chalcopyrite copper gallium diselenide (I4̄2d), under -1.6% of biaxial strain in the (001) plane by WC => theoretical widest band gap in the vicinity of the Fermi level 0.268 eV, theoretical HOMO-LUMO gap 0.268 eV [experimental value: unstrained CuGaSe2 (I-42d): band gap = 1.68 eV (bulk)]
Sn₃SSe₅ (P31m), two-dimensional structure, 2 layers by DFT-LDA (remark: doubtful) => CBM depth below vacuum 5.6 eV